Simulation summary

1. PdAg₂ (Pnma), neutral Ag monovacancy (site 2 of 2), 36-atom cell: DFT-r2SCAN average outward movement of the atoms coordinating the defect site -0.069 Å, largest displacement of a host atom 0.262 Å
2. Ba₂TiRuO₆ (P4/mmm), neutral antisite Ti on the Ru sublattice, 40-atom cell: DFT-r2SCAN average outward movement of the atoms coordinating the defect site -0.021 Å, largest displacement of a host atom 0.033 Å
3. Mg₃Al₂GeO₈ (Cm), neutral antisite Al on the Mg sublattice (site 3 of 3), 28-atom cell: DFT-r2SCAN average outward movement of the atoms coordinating the defect site -0.136 Å, largest displacement of a host atom 0.277 Å
4. HfPdSi (Pnma), neutral Hf monovacancy, 24-atom cell: DFT-r2SCAN average outward movement of the atoms coordinating the defect site -0.025 Å, largest displacement of a host atom 0.099 Å
5. K₂B₂S₇ (P-1), neutral K monovacancy, 44-atom cell: DFT-r2SCAN average outward movement of the atoms coordinating the defect site -0.010 Å, largest displacement of a host atom 0.096 Å
6. rocksalt lead telluride (Fm-3m), neutral Te monovacancy, 32-atom cell: DFT-r2SCAN average outward movement of the atoms coordinating the defect site -0.151 Å, largest displacement of a host atom 0.570 Å
7. Zr₆C₃O₂ (C2/m), neutral Zr monovacancy (site 2 of 2), 33-atom cell: DFT-r2SCAN average outward movement of the atoms coordinating the defect site 0.101 Å, largest displacement of a host atom 0.141 Å
8. MgPd5Ga2 (I4/mmm), neutral Pd vacancy (next to 4 Ga, 2 Mg and 6 Pd), 32-atom cell: DFT-r2SCAN average outward movement of the atoms coordinating the defect site -0.045 Å, largest displacement of a host atom 0.226 Å
9. CaLaCuSe₂Te (Cmcm), neutral Ca monovacancy, 36-atom cell: DFT-r2SCAN average outward movement of the atoms coordinating the defect site 0.043 Å, largest displacement of a host atom 0.159 Å
10. In₂GaAlSb₄ (Pm), neutral Sb monovacancy (site 5 of 8), 32-atom cell: DFT-r2SCAN average outward movement of the atoms coordinating the defect site -0.196 Å, largest displacement of a host atom 0.735 Å
11. Li₂BaSrSb₂ (P-3m1), neutral antisite Sr on the Ba sublattice, 24-atom cell: DFT-r2SCAN average outward movement of the atoms coordinating the defect site -0.051 Å, largest displacement of a host atom 0.072 Å
12. InGa₃As₃Sb (Amm2), neutral Ga monovacancy (next to 2 As and 2 Sb), 32-atom cell: DFT-r2SCAN average outward movement of the atoms coordinating the defect site -0.263 Å, largest displacement of a host atom 0.389 Å